InMgBiBr6 (space group P-31c, trigonal) | r2SCAN+rVV10 | energy of formation: -1.1 eV per atom
TlK3Cs2F6 (space group C2/m, monoclinic) | DFT (r2SCAN) | energy of formation: -2.7 eV per atom
Li2NpF8 (space group I4/mmm) | r2SCAN+U | energy of formation: -3.0 eV per atom
RaCoO2Cl (space group Cmcm) | r2SCAN+U | energy of formation: -2.1 eV per atom
NiS (nickel(II) sulfide) (space group P42/mnm, tetragonal) | DFT (r2SCAN) | energy of formation: -0.5 eV per atom [experimental value: NiS (α): formation enthalpy = -82 kJ/mol]
Au2La5N2 (space group Ima2, orthorhombic) | r2SCAN+rVV10 | energy of formation: -1.1 eV per atom
Ga4Pd6La (space group P-6m2, hexagonal) | DFT (r2SCAN) | energy of formation: -0.8 eV per atom
Sc3InO (space group Pm-3m) | DFT (r2SCAN) | energy of formation: -1.6 eV per atom